The reaction O-H* + Hf(MeCp)2Me2 → O-Hf(MeCp)Me2* + MeCpH (Hf(MeCp)2Me2 = dimethylbis(methylcyclopentadienyl)hafnium) at a full inhibitor layer of (dimethylamino)trimethylsilane (bound by SiMe3(NMe2) + H* → SiC3H9* + C2H7N; 2.5 per nm²), less one molecule per cell, on amorphous HfO2 with 6.7 OH per nm² (1.19 nm² cell) was studied in ωB97M-V//r2SCAN+rVV10 (remark: not checked against measurements; one patch of a glass that a learned potential made), where its E_TS − E(separated reactants) equals 1.70 eV, its activation barrier from the adsorbed state equals 2.95 eV, its inhibitor-induced shift in transition-state energy (inhibited minus uninhibited surface, each at its best site) equals 1.61 eV, its ΔE_r for forming the adsorbed products from the non-interacting reactants equals -0.74 eV and its E(separated products) − E(separated reactants) equals -0.09 eV.
Within r2SCAN, a Ga atom (bonded to 5 O; 3.18 Å from the defect) at interstitial H (charge -1; as H on metal; nearest metals In at 1.9 Å, In at 2.0 Å, Zn at 2.8 Å, In at 2.9 Å and Ga at 3.2 Å) in a-InGaZnO (In:Ga:Zn = 1:4:1) (remark: not checked against measurements; a learned potential made the glass; usually not the lowest form at this charge; without the cell's charged background, about 0.2 eV higher per unit of positive charge; with the core hole its sign may differ) is found to have an initial-state Ga 1s binding energy relative to the average for gallium in the defect-free film of -0.31 eV and an initial-state contribution to the Ga 1s binding energy shift, referenced to the same atom with no defect present of -0.55 eV.
Acetylacetone (enol) adsorbed on amorphous MoO3 with 4.1 OH per nm² (a model of molybdenum's native oxide) (1.46 nm² cell) was studied in rev-vdW-DF2//r2SCAN+rVV10 (remark: not checked against measurements; a structure isn't fully relaxed; one patch of a glass that a learned potential made), where its adsorption energy for molecular (undissociated) adsorption, negative if favorable equals -0.87 eV.
The Cu interstitial in α-GeTe (using elemental reference phases for the atomic chemical potentials) was studied in rev-vdW-DF2 with HSE06 band edges (remark: a lower state may be missing; not checked against measurements), where its formation energy for E_F in the middle of the band gap equals 1.09 eV and its equilibrium charge state for a mid-gap Fermi level equals 1 e.
An O atom (bonded to 3 In and 1 Zn at 2.03 to 2.27 Å) in a-InGaZnO (In:Ga:Zn = 3:1:1) (pristine structure from quench run 3) was studied in r2SCAN (remark: such values missed their lab check; a learned potential made the glass), where its ¹⁷O quadrupole coupling constant (C_Q) equals 3.26 MHz and its η (EFG) equals 0.61.
B at the Σ9 symmetric tilt grain boundary with [1-10] tilt axis and (114) habit plane in fcc Ir (solute in its most stable interstitial site, area per solute 1.25 nm²) was studied in r2SCAN (remark: this method missed its lab check), where its ΔE_seg from a bulk Ir interstitial site (negative = attractive) equals -1.68 eV.
Within r2SCAN+rVV10 on rescaled rev-vdW-DF2 geometries, a single Cu dopant replacing a host atom 4.0 Å under the Rh(110) surface (remark: the same calculation in rev-vdW-DF2 missed its lab check on pure metals) is found to have a ΔE_sub (Cu from Cu(s), Rh to Rh(s)) of 0.26 eV and an energy of the impurity at this site relative to the same kind of site 5.2 Å deep (negative means more stable here) of 0.00 eV.
Within HSE06 on r2SCAN geometries, the recoil ejection of O from the surface of bare monoclinic ZrO2(-111) slab (O bonded to 3 Zr atoms of the slab and 0.45 Å lower than the highest atom, initial velocity along the outward normal, 1.33 nm² supercell, T = 0 K) (remark: not checked against measurements) is found to have an unrelaxed removal energy of neutral O (all atoms fixed) of 9.09 eV.
Within HSE06, a substitutional Rh impurity at the Al site in α-Al2O3 (R-3c) (overall spin moment 2 μB when the defect charge is +2, 1 μB when it is +1) is found to have an E(+1/+2) - E_VBM of 0.36 eV and an E_CBM - E(+1/+2) of 7.76 eV.
Within HSE06-D3(BJ) on r2SCAN+rVV10 geometries, a bilayer of WSSe (Se-W-S from the bottom) on MoSSe (Se-Mo-S from the bottom) midway between AbA BcB and AbA CaC stacking (anion positions in capital letters, lowest plane first, strained to remove the lattice mismatch) (remark: not checked against measurements; sensitive to the layer spacing, which this method didn't relax) is found to have an energy measured from that of the AbA BcB registry of 21.01 meV per unit cell.
initially bare Al(111), after adsorbing 7.3 I per nm² (0.83 nm² cell) was studied in rev-vdW-DF2//r2SCAN+rVV10 (remark: a rebuilt layer, which a real surface needn't reach; r2SCAN+rVV10 missed its lab check on level shifts), where its work function equals 5.42 eV and its modification-induced work function change, ΔΦ equals 1.18 eV.
Within r2SCAN, polar orthorhombic (Pca21) ZrO2 with Ce on 12.5% of the cation sites ((001) film at +2% biaxial strain, one quasi-random Zr28Ce4O64 cell, single domain, axis 1 the long one and 3 along the polarization as counted from fluorite) (remark: not checked against measurements) is found to have a d33,f (clamped film, out-of-plane) of -7.16 pm/V.
Within r2SCAN-D4//ωB97X-D3(BJ), the gas-phase dissociation SiCl(NHMe) → Si(NHMe) + Cl (remark: not checked against measurements) is found to have a dissociation energy at 0 K of 4.47 eV.
Within PBEsol ΔSCF on r2SCAN+rVV10 geometries, a Cl atom (in Cl3Zr; bonded to Zr; accepting an H bond from O; one of 3 alike) of the adsorbed product of the step O-SiMe3* + ZrCl4 → O-ZrCl3* + SiMe3Cl (earlier: SiMe3(NMe2) binds at O-H and loses NMe2 as HNMe2) on (101) surface of α-cristobalite SiO2 with a single-silanol density of 4.9 nm⁻² (surface concentration Γ = 0.61 nm⁻²) (remark: not checked against measurements; the product may have lower forms) is found to have a Cl 2p3/2 binding energy shift relative to Cl bonded to Zr in gas-phase ZrCl4 of -1.25 eV.
gaseous TaH2Cl⁺ (doublet, cation of: chlorodihydridotantalum) was studied in ωB97X-D3(BJ), where its net atomic charge of tantalum in the Hirshfeld scheme equals 1.01 e, its per-atom H Hirshfeld charge equals -0.06 e, its net atomic charge of chlorine in the Hirshfeld scheme equals 0.10 e, its Hirshfeld spin on Ta equals 0.98, its Hirshfeld ρ_s per H atom equals 0.00 and its Hirshfeld spin on Cl equals 0.01.
Within transition-state theory on r2SCAN+rVV10, one H2O molecule in amorphous Si-O-C network in which 9% of the atoms are C and none are H (model stoichiometry Si42C10O64) (closest guest–host pair H···O at 1.71 Å, in one cell's bottleneck, bounded by a ring of 9 Si plus 9 O and centred 2.36 Å from the nearest atom of the glass without the guest) (remark: not checked against measurements; the glass is a bond-switching model; for the intact gas, which may also react with the glass; uncertain by an order of magnitude or more; a real film may be far more permeable) is found to have a decimal logarithm of the permeability P (mol m⁻¹ s⁻¹ Pa⁻¹) of that simulation cell in the dilute-gas limit at 200 °C of -16.1, a decimal logarithm of the permeability P (mol m⁻¹ s⁻¹ Pa⁻¹) of that simulation cell in the dilute-gas limit at 400 °C of -15.8 and a decimal logarithm of the permeability P (mol m⁻¹ s⁻¹ Pa⁻¹) of that simulation cell in the dilute-gas limit at 900 °C of -15.3.
the reaction Sc(acac)3(g) + 6 AlH3(N(CH3)3)(g) → Al3Sc(s) + 3 AlH2(acac)(g) + 6 N(CH3)3(g) + 6 H2(g) (acac: acetylacetonate) was studied in ωB97M(2) with measured sublimation enthalpies and rev-vdW-DF2's formation energy of the solid (remark: the same calculation in ωB97M-V missed its lab check), where its ΔH(298 K) of reaction equals 1.58 eV.
Within r2SCAN ΔSCF, the N interstitial in Si-I (charge +1, atom: N with 3 Si at 1.70 to 1.78 Å, part of the defect) (remark: such values missed their lab check; one k-point can split like atoms by about 0.3 eV) is found to have a N 1s core-level shift with respect to N_Si in the -1 charge state of 0.59 eV, an initial-state term of ΔE_B(N 1s) (reference: N on the Si site, defect charge -1) of 0.28 eV and a final-state relaxation contribution to the N 1s BE shift (reference: N on the Si sublattice at charge -1) of 0.31 eV.
rutile TiO2 with 1 Ce for Ti in 8 formula units (stress-free, space group Cm, the ideal rutile cell's axes a ≤ b) was studied in PBEsol on r2SCAN+rVV10 geometries (remark: this method missed its lab check; its symmetry isn't settled), where its high-frequency dielectric constant along a equals 6.70, its b-axis optical permittivity equals 6.70 and its high-frequency dielectric constant along c equals 8.09.
Within r2SCAN, a suspended (111)-oriented film, 1.86 nm in thickness, of Cu (Fm-3m) (9 layers of atoms, upper face decorated with ordered hydrogen adatoms (9 nm⁻²), J ∥ [1-21], T = 300 K) (remark: not checked against measurements) is found to have a ballistic conductance per unit width at E − E_F = -0.2 eV of 22.4 G₀/nm, a ballistic conductance per unit width at E − E_F = -0.1 eV of 22.0 G₀/nm, a ballistic conductance per unit width at E − E_F = +0.1 eV of 20.8 G₀/nm and a ballistic conductance per unit width at E − E_F = +0.2 eV of 20.5 G₀/nm.
Within PBEsol + Boltzmann transport with a constant relaxation time, filled skutterudite SnCo4Sb12 (geometry optimized at the r²SCAN level) (remark: the same calculation in r2SCAN missed its lab check on Hall coefficients for a constant mean free path) is found to have an initial slope dρ_H/dB of the ordinary Hall resistivity at 295 K (negative if electron-like) of -3.71 ×10⁻¹⁰ m³/C.
Within HSE06 ΔSCF on r2SCAN geometries, a Zn atom (neighbours O at 1.96, 2.09 and 2.18 Å; H at 1.54 Å; nearest metal Ga at 3.07 Å; 1.54 Å from the defect) at interstitial H (charge -1; as H on metal; nearest metals Zn at 1.5 Å, Ga at 2.5 Å, Ga at 2.7 Å, In at 2.9 Å and Ga at 3.0 Å) in amorphous InGaZnO4 (cooled at 3 K/ps) (remark: not checked against measurements; a learned potential made the glass; usually not the lowest form at this charge; includes a lasting rearrangement of the glass; without the cell's charged background, about 0.2 eV higher per unit of positive charge) is found to have a ΔBE(Zn 2p) relative to the Zn mean in the defect-free film of -0.01 eV.
The reaction Al (second layer) + Si (top layer) → Al (top layer) + Si (second layer) (direct exchange between the top two layers; the two bonded atoms swap places directly, with no adatom or vacancy to help) on bare Si(001)-(2×1) surface, biaxial strain +1.5% (cell cross-section 2.44 nm² parallel to the surface) was studied in r2SCAN+rVV10 (remark: not checked against measurements; a bare dimer is flat rather than buckled in some state; on this stretched face a flat dimer may be lower), where its energy of reaction equals -0.41 eV and its ΔE_r to the product at the lowest-energy site found equals -0.59 eV.
the gas-phase reaction Ru(acnac)3 → Ru(acnac)2 + acnac (acnac: 4-methylamino-3-penten-2-onato) was studied in ωB97M-V//PBE0-D3(BJ) (remark: not checked against measurements), where its bond dissociation enthalpy, ΔH_298 equals 320.9 kJ mol⁻¹, its Δ_rG (298 K, 1 bar) equals 251 kJ mol⁻¹, its Δ_rG (500 K, 1 bar) equals 204 kJ mol⁻¹ and its Δ_rG (700 K, 1 bar) equals 157 kJ mol⁻¹.